Calculated properties

Formula, Space group, System, Method, Remark, Result
nickel disilicide, "Fm-3m, No. 225", "isolated [100] nanowire with a diameter of 1.05 nm, made, periodic Ni12Si24 cell of 36 atoms, current parallel to the wire, at 300 K", r²SCAN, not checked against measurements, ballistic conductance for a Fermi level shift of -0.2 eV 7.23 G₀; ballistic conductance for a Fermi level shift of -0.1 eV 5.38 G₀; ballistic conductance for a Fermi level shift of +0.1 eV 5.57 G₀; ballistic conductance for a Fermi level shift of +0.2 eV 6.77 G₀
rhodium monosilicide, "P213, No. 198", "isolated [110] nanowire with a diameter of 0.86 nm, made, periodic Rh15Si15 cell of 30 atoms, current parallel to the wire, at 300 K", PBEsol on rescaled r2SCAN geometries, not checked against measurements; functionals differ widely on its moments; the k-mesh may miscount a channel, ballistic conductance for a Fermi level shift of -0.2 eV 1.52 G₀; ballistic conductance for a Fermi level shift of -0.1 eV 0.846 G₀; ballistic conductance for a Fermi level shift of +0.1 eV 0.884 G₀; ballistic conductance for a Fermi level shift of +0.2 eV 1.46 G₀
ruthenium monosilicide, "Pm-3m, No. 221", "isolated [110] nanowire with a diameter of 0.48 nm, made, periodic Ru3Si3 cell of 6 atoms, current parallel to the wire, at 300 K", PBEsol + non-self-consistent spin-orbit coupling on rescaled r2SCAN geometries, not checked against measurements, ballistic conductance for a Fermi level shift of -0.2 eV 2.65 G₀; ballistic conductance for a Fermi level shift of -0.1 eV 1.81 G₀; ballistic conductance for a Fermi level shift of +0.1 eV 1.00 G₀; ballistic conductance for a Fermi level shift of +0.2 eV 1.34 G₀
elemental rhodium, "Fm-3m, No. 225", "isolated [111] nanowire with a diameter of 0.8 nm, made, 24 atoms per unit cell, T = 300 K, transport along the wire axis", PBEsol on rescaled r2SCAN geometries, not checked against measurements, ballistic conductance for a Fermi level shift of -0.2 eV 4.34 G₀; ballistic conductance for a Fermi level shift of -0.1 eV 3.51 G₀; ballistic conductance for a Fermi level shift of +0.1 eV 5.82 G₀; ballistic conductance for a Fermi level shift of +0.2 eV 6.18 G₀
cobalt monoaluminide, "Pm-3m, No. 221", "isolated [111] nanowire with a diameter of 1.26 nm, made, periodic Al27Co27 cell of 54 atoms, current parallel to the wire, at 300 K", PBEsol, not checked against measurements; functionals differ widely on its moments; the k-mesh may miscount a channel, ballistic conductance G_b 6.81 G₀; conductance per unit cross-section in the ballistic limit 0.425 ×10¹⁵ S/m²; bulk-normalized ballistic conductance per area 0.967; conductivity normalised by its bulk value at the same constant τ 0.458; majority-spin ballistic conductance fraction G_maj/(G_maj + G_min) 35 %
titanium disilicide, "Fddd, No. 70", "isolated [010] nanowire with a diameter of 0.95 nm, made, a < b < c setting, 42 atoms per wire unit cell, composition Ti14Si28, T = 300 K, transport along the wire axis", r²SCAN, not checked against measurements; partly reconstructed from the ideal cut, ballistic conductance for a Fermi level shift of -0.2 eV 2.80 G₀; ballistic conductance for a Fermi level shift of -0.1 eV 2.65 G₀; ballistic conductance for a Fermi level shift of +0.1 eV 3.08 G₀; ballistic conductance for a Fermi level shift of +0.2 eV 3.15 G₀
elemental ruthenium, "P63/mmc, No. 194", "isolated [10-10] nanowire with a diameter of 0.47 nm, made, 6 atoms per unit cell, T = 300 K, transport along the wire axis", RPBE on rescaled r2SCAN geometries, not checked against measurements, ballistic conductance G_b 2.83 G₀; conductance per unit cross-section in the ballistic limit 1.24 ×10¹⁵ S/m²; bulk-normalized ballistic conductance per area 0.896; conductivity normalised by its bulk value at the same constant τ 0.424; majority-spin ballistic conductance fraction G_maj/(G_maj + G_min) 35 %
iridium, "Fm-3m, No. 225", "isolated [111] nanowire with a diameter of 0.81 nm, made, 24 atoms per unit cell, T = 300 K, transport along the wire axis", RPBE on rescaled r2SCAN geometries, not checked against measurements; functionals differ widely on its moments; the k-mesh may miscount a channel; very sensitive to the Fermi level, ballistic conductance for a Fermi level shift of -0.2 eV 4.74 G₀; ballistic conductance for a Fermi level shift of -0.1 eV 4.21 G₀; ballistic conductance for a Fermi level shift of +0.1 eV 2.80 G₀; ballistic conductance for a Fermi level shift of +0.2 eV 3.27 G₀
gold, "Fm-3m, No. 225", "isolated [110] nanowire with a diameter of 0.73 nm, made, 7 atoms per unit cell, T = 300 K, transport along the wire axis", PBEsol on rescaled r2SCAN geometries, not checked against measurements, ballistic conductance G_b 5.19 G₀; conductance per unit cross-section in the ballistic limit 0.975 ×10¹⁵ S/m²; bulk-normalized ballistic conductance per area 1.06; conductivity normalised by its bulk value at the same constant τ 1.11
tantalum(III) nitride, "P-6m2, No. 187", "isolated [10-10] nanowire with a diameter of 0.99 nm, made, periodic Ta18N18 cell of 36 atoms, current parallel to the wire, at 300 K", RPBE on rescaled r2SCAN geometries, not checked against measurements; another spin state competes, ballistic conductance for a Fermi level shift of -0.2 eV 3.50 G₀; ballistic conductance for a Fermi level shift of -0.1 eV 1.93 G₀; ballistic conductance for a Fermi level shift of +0.1 eV 2.41 G₀; ballistic conductance for a Fermi level shift of +0.2 eV 2.64 G₀
tungsten silicide, "I4/mmm, No. 139", "isolated [110] nanowire with a diameter of 0.82 nm, made, periodic W6Si12 cell of 18 atoms, current parallel to the wire, at 300 K", RPBE on rescaled r2SCAN geometries, not checked against measurements; partly reconstructed from the ideal cut, ballistic conductance for a Fermi level shift of -0.2 eV 4.00 G₀; ballistic conductance for a Fermi level shift of -0.1 eV 4.07 G₀; ballistic conductance for a Fermi level shift of +0.1 eV 4.59 G₀; ballistic conductance for a Fermi level shift of +0.2 eV 4.74 G₀
elemental tantalum, "Im-3m, No. 229", "isolated [110] nanowire with a diameter of 0.44 nm, made, 4 atoms per unit cell, T = 300 K, transport along the wire axis", RPBE on rescaled r2SCAN geometries, "not checked against measurements; run without spin, though it may be magnetic", ballistic conductance G_b 3.96 G₀; conductance per unit cross-section in the ballistic limit 1.94 ×10¹⁵ S/m²; bulk-normalized ballistic conductance per area 1.15; conductivity normalised by its bulk value at the same constant τ 1.03
copper, "Fm-3m, No. 225", "isolated [100] nanowire with a diameter of 0.45 nm, made, 5 atoms per unit cell, T = 300 K, transport along the wire axis", RPBE on rescaled r2SCAN geometries, not checked against measurements; very sensitive to the Fermi level, ballistic conductance for a Fermi level shift of -0.2 eV 1.03 G₀; ballistic conductance for a Fermi level shift of -0.1 eV 1.02 G₀; ballistic conductance for a Fermi level shift of +0.1 eV 2.91 G₀; ballistic conductance for a Fermi level shift of +0.2 eV 3.03 G₀
columbium, "Im-3m, No. 229", "isolated [110] nanowire with a diameter of 0.83 nm, made, 14 atoms per unit cell, T = 300 K, transport along the wire axis", PBEsol on rescaled r2SCAN geometries, not checked against measurements; functionals differ widely on its moments, ballistic conductance G_b 6.16 G₀; conductance per unit cross-section in the ballistic limit 0.894 ×10¹⁵ S/m²; bulk-normalized ballistic conductance per area 0.467; conductivity normalised by its bulk value at the same constant τ 0.281; majority-spin ballistic conductance fraction G_maj/(G_maj + G_min) 49 %
copper dialuminide, "I4/mcm, No. 140", "isolated [001] nanowire with a diameter of 0.83 nm, made, periodic Al12Cu6 cell of 18 atoms, current parallel to the wire, at 300 K", RPBE on rescaled r2SCAN geometries, not checked against measurements, ballistic conductance for a Fermi level shift of -0.2 eV 3.49 G₀; ballistic conductance for a Fermi level shift of -0.1 eV 4.09 G₀; ballistic conductance for a Fermi level shift of +0.1 eV 2.07 G₀; ballistic conductance for a Fermi level shift of +0.2 eV 2.05 G₀
aluminium, "Fm-3m, No. 225", "isolated [110] nanowire with a diameter of 1.98 nm, made, 55 atoms per unit cell, T = 300 K, transport along the wire axis", r²SCAN, not checked against measurements, ballistic conductance G_b 36.2 G₀; conductance per unit cross-section in the ballistic limit 0.907 ×10¹⁵ S/m²; bulk-normalized ballistic conductance per area 0.660; conductivity normalised by its bulk value at the same constant τ 0.385
molybdenum, "Im-3m, No. 229", "isolated [100] nanowire with a diameter of 0.75 nm, made, 9 atoms per unit cell, T = 300 K, transport along the wire axis", PBEsol + non-self-consistent spin-orbit coupling on rescaled r2SCAN geometries, not checked against measurements; functionals differ widely on its moments, ballistic conductance G_b 14.6 G₀; conductance per unit cross-section in the ballistic limit 2.58 ×10¹⁵ S/m²; bulk-normalized ballistic conductance per area 1.99; conductivity normalised by its bulk value at the same constant τ 1.40
cobalt metal, "P63/mmc, No. 194", "isolated [2-1-10] nanowire with a diameter of 0.98 nm, made, 18 atoms per unit cell, T = 300 K, transport along the wire axis", RPBE on rescaled PBEsol geometries, not checked against measurements; a lower magnetic state may have been missed, ballistic conductance for a Fermi level shift of -0.2 eV 12.1 G₀; ballistic conductance for a Fermi level shift of -0.1 eV 13.4 G₀; ballistic conductance for a Fermi level shift of +0.1 eV 14.1 G₀; ballistic conductance for a Fermi level shift of +0.2 eV 14.1 G₀
wolfram, "Im-3m, No. 229", "isolated [111] nanowire with a diameter of 1.65 nm, made, 37 atoms per unit cell, T = 300 K, transport along the wire axis", PBEsol on rescaled r2SCAN geometries, not checked against measurements, ballistic conductance G_b 29.4 G₀; conductance per unit cross-section in the ballistic limit 1.07 ×10¹⁵ S/m²; bulk-normalized ballistic conductance per area 1.12; conductivity normalised by its bulk value at the same constant τ 0.766
PtAl, "P213, No. 198", "isolated [100] nanowire with a diameter of 0.55 nm, made, periodic Al4Pt4 cell of 8 atoms, current parallel to the wire, at 300 K", r²SCAN, not checked against measurements; partly reconstructed from the ideal cut, ballistic conductance for a Fermi level shift of -0.2 eV 4.74 G₀; ballistic conductance for a Fermi level shift of -0.1 eV 4.99 G₀; ballistic conductance for a Fermi level shift of +0.1 eV 4.81 G₀; ballistic conductance for a Fermi level shift of +0.2 eV 4.23 G₀
nickel monoaluminide, "Pm-3m, No. 221", "isolated [111] nanowire with a diameter of 1.07 nm, made, periodic Al19Ni19 cell of 38 atoms, current parallel to the wire, at 300 K", r²SCAN, not checked against measurements, ballistic conductance G_b 10.0 G₀; conductance per unit cross-section in the ballistic limit 0.866 ×10¹⁵ S/m²; bulk-normalized ballistic conductance per area 0.801; conductivity normalised by its bulk value at the same constant τ 0.653
platinum monosilicide, "Pnma, No. 62", "isolated [010] nanowire with a diameter of 0.46 nm, made, periodic Pt2Si2 cell of 4 atoms, current parallel to the wire, at 300 K", r²SCAN, "not checked against measurements; the relaxation wasn't fully converged; magnetic here, unlike the bulk, perhaps spuriously; functionals differ widely on its moments; its moments gain little, and may vanish with more k-points", ballistic conductance for a Fermi level shift of -0.2 eV 1.83 G₀; ballistic conductance for a Fermi level shift of -0.1 eV 1.96 G₀; ballistic conductance for a Fermi level shift of +0.1 eV 3.05 G₀; ballistic conductance for a Fermi level shift of +0.2 eV 3.43 G₀
metallic silver, "Fm-3m, No. 225", "isolated [111] nanowire with a diameter of 0.98 nm, made, 31 atoms per unit cell, T = 300 K, transport along the wire axis", PBEsol on rescaled r2SCAN geometries, not checked against measurements, ballistic conductance G_b 5.53 G₀; conductance per unit cross-section in the ballistic limit 0.583 ×10¹⁵ S/m²; bulk-normalized ballistic conductance per area 0.662; conductivity normalised by its bulk value at the same constant τ 0.350
platinum, "Fm-3m, No. 225", "isolated [100] nanowire with a diameter of 0.86 nm, made, 15 atoms per unit cell, T = 300 K, transport along the wire axis", PBEsol, not checked against measurements; another spin state competes; very sensitive to the Fermi level, ballistic conductance G_b 3.76 G₀; conductance per unit cross-section in the ballistic limit 0.506 ×10¹⁵ S/m²; bulk-normalized ballistic conductance per area 0.232; conductivity normalised by its bulk value at the same constant τ 0.0621; majority-spin ballistic conductance fraction G_maj/(G_maj + G_min) 49 %
MoSi2, I4/mmm, "free-standing 1.06 nm diameter [100] nanowire, 21 atoms per repeat, as Mo7Si14, 300 K, current along the wire", PBEsol on rescaled r2SCAN geometries, "not checked against measurements; functionals differ widely on its moments; its moments gain little, and may vanish with more k-points", ballistic conductance for a Fermi level shift of -0.2 eV 8.40 G₀; ballistic conductance for a Fermi level shift of -0.1 eV 7.57 G₀; ballistic conductance for a Fermi level shift of +0.1 eV 5.42 G₀; ballistic conductance for a Fermi level shift of +0.2 eV 5.57 G₀
cobalt disilicide, "Fm-3m, No. 225", "isolated [110] nanowire with a diameter of 1.01 nm, made, periodic Co8Si16 cell of 24 atoms, current parallel to the wire, at 300 K", r²SCAN, "not checked against measurements; magnetic here, unlike the bulk, perhaps spuriously; another spin state competes; the k-mesh may miscount a channel", ballistic conductance G_b 4.81 G₀; conductance per unit cross-section in the ballistic limit 0.467 ×10¹⁵ S/m²; bulk-normalized ballistic conductance per area 0.585; conductivity normalised by its bulk value at the same constant τ 0.292; majority-spin ballistic conductance fraction G_maj/(G_maj + G_min) 54 %
nickel monosilicide, "Pnma, No. 62", "isolated [100] nanowire with a diameter of 1.19 nm, made, periodic Ni24Si24 cell of 48 atoms, current parallel to the wire, at 300 K", r²SCAN, not checked against measurements, ballistic conductance G_b 4.34 G₀; conductance per unit cross-section in the ballistic limit 0.301 ×10¹⁵ S/m²; bulk-normalized ballistic conductance per area 0.465; conductivity normalised by its bulk value at the same constant τ 0.192
titanium monosilicide, "Pnma, No. 62", "isolated [001] nanowire with a diameter of 0.82 nm, made, periodic Ti9Si9 cell of 18 atoms, current parallel to the wire, at 300 K", RPBE on rescaled r2SCAN geometries, not checked against measurements; very sensitive to the Fermi level, ballistic conductance G_b 1.79 G₀; conductance per unit cross-section in the ballistic limit 0.255 ×10¹⁵ S/m²; bulk-normalized ballistic conductance per area 1.09; conductivity normalised by its bulk value at the same constant τ 0.611; majority-spin ballistic conductance fraction G_maj/(G_maj + G_min) 39 %
iridium monosilicide, "Pnma, No. 62", "isolated [100] nanowire with a diameter of 0.95 nm, made, periodic Ir14Si14 cell of 28 atoms, current parallel to the wire, at 300 K", RPBE on rescaled r2SCAN geometries, not checked against measurements, ballistic conductance for a Fermi level shift of -0.2 eV 4.27 G₀; ballistic conductance for a Fermi level shift of -0.1 eV 2.52 G₀; ballistic conductance for a Fermi level shift of +0.1 eV 2.92 G₀; ballistic conductance for a Fermi level shift of +0.2 eV 2.11 G₀
tantalum monoarsenide, "I41md, No. 109", "isolated [100] nanowire with a diameter of 0.8 nm, made, periodic Ta5As5 cell of 10 atoms, current parallel to the wire, at 300 K", PBEsol + non-self-consistent spin-orbit coupling on rescaled r2SCAN geometries, not checked against measurements, ballistic conductance G_b 2.02 G₀; conductance per unit cross-section in the ballistic limit 0.313 ×10¹⁵ S/m²; bulk-normalized ballistic conductance per area 9.50; conductivity normalised by its bulk value at the same constant τ 14.6
dipalladium silicide, "P-62m, No. 189", "isolated [0001] nanowire with a diameter of 0.56 nm, made, periodic Pd4Si2 cell of 6 atoms, current parallel to the wire, at 300 K", RPBE on rescaled r2SCAN geometries, not checked against measurements; partly reconstructed from the ideal cut, ballistic conductance G_b 4.31 G₀; conductance per unit cross-section in the ballistic limit 1.34 ×10¹⁵ S/m²; bulk-normalized ballistic conductance per area 2.83; conductivity normalised by its bulk value at the same constant τ 3.94
rhodium aluminide, "Pm-3m, No. 221", "isolated [110] nanowire with a diameter of 1.2 nm, made, periodic Al18Rh18 cell of 36 atoms, current parallel to the wire, at 300 K", PBEsol + non-self-consistent spin-orbit coupling on rescaled r2SCAN geometries, not checked against measurements; a slightly lower magnetic state may exist, ballistic conductance G_b 8.49 G₀; conductance per unit cross-section in the ballistic limit 0.585 ×10¹⁵ S/m²; bulk-normalized ballistic conductance per area 1.39; conductivity normalised by its bulk value at the same constant τ 0.695